DFT results

PBEsol on r2SCAN geometries predicts that Mn dissolved in Pd2Si [P-62m] (rich limits from the elemental reference phases or the onset of spontaneous vacancy formation, neglecting secondary compound phases) (remark: the same calculation in r2SCAN missed its lab check) has an equilibrium activation energy of diffusion by Pd vacancies, from its most stable site (Pd-rich) of 4.37 eV and an equilibrium activation energy of diffusion by Pd vacancies, from its most stable site (Si-rich) of 1.86 eV.